Simulation summary

## SrPd2In (space group R-3m)
r2SCAN meta-GGA results
luminous transmittance of a 10 nm thick film: 43 %

## Ag2TeSe2 (space group C2/m)
r2SCAN+rVV10 results
luminous transmittance of a 10 nm thick film: 35 %

## Sr2RhSi3 (space group Fmmm)
r2SCAN meta-GGA results
luminous transmittance of a 10 nm thick film: 46 %

## TaPt2Zn2 (space group Cmmm)
r2SCAN meta-GGA results
luminous transmittance of a 10 nm thick film: 32 %